DFT results

Calculations on PbZrMo2S6 (P63/mcm) with DFT (r2SCAN) yield a ⟨γ⟩_Wulff of 0.49 J/m^2, an area fraction of the dominant facet family in the Wulff shape of 57 %, an ECS flatness of 3.68, an elongation of the Wulff shape of 1, an equilibrium morphology sphericity of 0.71 and a formation energy of a 5 nm nanoparticle of -0.993 eV/atom.

Calculations on HfSi3 (Cmcm) with DFT-PBEsol yield a ⟨γ⟩_Wulff of 1.45 J/m^2, an ECS flatness of 1.09, an elongation of the Wulff shape of 1.03, an equilibrium morphology sphericity of 0.94 and a formation energy of a 5 nm nanoparticle of -0.255 eV/atom.

Calculations on ThOSe (P4/nmm) with DFT (r2SCAN) yield a ⟨γ⟩_Wulff of 0.67 J/m^2, an area fraction of the dominant facet family in the Wulff shape of 53 %, an ECS flatness of 2.64, an elongation of the Wulff shape of 1, an equilibrium morphology sphericity of 0.79 and a formation energy of a 5 nm nanoparticle of -3.103 eV/atom.

With DFT (r2SCAN), we obtain for Al4AuLaGe2 (R-3m) a ⟨γ⟩_Wulff of 0.92 J/m^2, an area fraction of the dominant facet family in the Wulff shape of 69 %, an ECS flatness of 1, an elongation of the Wulff shape of 1.1, an equilibrium morphology sphericity of 0.89 and a formation energy of a 5 nm nanoparticle of -0.385 eV/atom.